RPBE on r2SCAN geometries predicts that Au diffusion via vacancies in orthorhombic Si1 Ti1 [Pnma] (replacing silicon, paired with a silicon vacancy, with b < c < a) (remark: the same calculation in r2SCAN missed its lab check) has an E_a for diffusion at constant c_v of 2.77 eV. PBEsol on r2SCAN geometries gives Zn diffusion via vacancies in trigonal N1 Nb2 [P-31m] (occupying the Nb lattice site, associated with a missing Nb atom) (remark: the same calculation in r2SCAN missed its lab check) an E_a for diffusion at constant c_v of 2.94 eV. RPBE on r2SCAN geometries predicts that Be diffusion via vacancies in cubic C1 Ta1 [Fm-3m] (occupying the C lattice site, associated with a missing C atom) (remark: the same calculation in r2SCAN missed its lab check) has an E_a for diffusion at constant c_v of 2.59 eV. PBEsol on r2SCAN geometries predicts that Mg diffusion via vacancies in tetragonal Al3 Nb1 [I4/mmm] (occupying the Al lattice site, associated with a missing Al atom) (remark: the same calculation in r2SCAN missed its lab check) has an E_a for diffusion at constant c_v of 1.01 eV. optB86b-vdW on r2SCAN geometries predicts that Mg diffusion via vacancies in cubic C1 Zr1 [Fm-3m] (occupying the Zr lattice site, associated with a missing Zr atom) (remark: the same calculation in r2SCAN missed its lab check; a lower path may be missing) has an E_a for diffusion at constant c_v of 3.69 eV. PBEsol on r2SCAN geometries predicts that vanadium diffusion via vacancies in orthorhombic Si2 Ti1 [Cmcm] (substituting for Ti, with an Ti vacancy partner, cell setting a < c < b) (remark: the same calculation in r2SCAN missed its lab check; an upper bound) has an E_a for diffusion at constant c_v of 4.67 eV. RPBE on r2SCAN geometries gives Zn diffusion via vacancies in tetragonal N1 Ti2 [P42/mnm] (occupying the Ti lattice site, associated with a missing Ti atom) (remark: the same calculation in r2SCAN missed its lab check) an E_a for diffusion at constant c_v of 1.82 eV. PBEsol on r2SCAN geometries gives Ca migration by the vacancy mechanism in Al3Sc [Pm-3m] (on Al's site, paired with a vacancy of Al) (remark: the same calculation in r2SCAN missed its lab check) an E_a for diffusion at constant c_v of 0.89 eV. PBEsol on r2SCAN geometries predicts that Mn migration by the vacancy mechanism in Mo3Si [Pm-3n] (on Mo's site, paired with a vacancy of Mo) (remark: the same calculation in r2SCAN missed its lab check; an upper bound) has an E_a for diffusion at constant c_v of 2.34 eV. RPBE on r2SCAN geometries gives Ir migration by the vacancy mechanism in Ti2AlC [P63/mmc] (on Al's site, paired with a vacancy of Al) (remark: the same calculation in r2SCAN missed its lab check) an E_a for diffusion at constant c_v of 0.57 eV. optB86b-vdW on r2SCAN geometries gives Ta diffusion via vacancies in tetragonal C1 N1 Ti2 [I41/amd] (alloy with ordered site occupancy, diffusing atom at a Ti lattice site, forming a pair with a missing Ti atom) (remark: the same calculation in r2SCAN missed its lab check) an E_a for diffusion at constant c_v of 4.61 eV. RPBE on r2SCAN geometries gives V migration by the vacancy mechanism in ZrSi2 [Cmcm] (on Zr's site, paired with a vacancy of Zr, axes c < a < b) (remark: the same calculation in r2SCAN missed its lab check; an upper bound) an E_a for diffusion at constant c_v of 4.02 eV. PBEsol on r2SCAN geometries predicts that Ta diffusion via vacancies in cubic Al1 Ir1 [Pm-3m] (occupying the Al lattice site, associated with a missing Al atom) (remark: the same calculation in r2SCAN missed its lab check; may not be converged with the cell's size) has an E_a for diffusion at constant c_v of 3.57 eV. RPBE on r2SCAN geometries gives Mo diffusion via vacancies in hexagonal B2 Ta1 [P6/mmm] (occupying the Ta lattice site, associated with a missing Ta atom) (remark: the same calculation in r2SCAN missed its lab check) an E_a for diffusion at constant c_v of 5.35 eV. PBEsol on r2SCAN geometries gives Ta diffusion via vacancies in hexagonal B2 Nb1 [P6/mmm] (occupying the Nb lattice site, associated with a missing Nb atom) (remark: the same calculation in r2SCAN missed its lab check) an E_a for diffusion at constant c_v of 6.49 eV. PBEsol on r2SCAN geometries predicts that Ge diffusion via vacancies in cubic Hf1 N1 [Fm-3m] (occupying the Hf lattice site, associated with a missing Hf atom) (remark: the same calculation in r2SCAN missed its lab check) has an E_a for diffusion at constant c_v of 3.34 eV.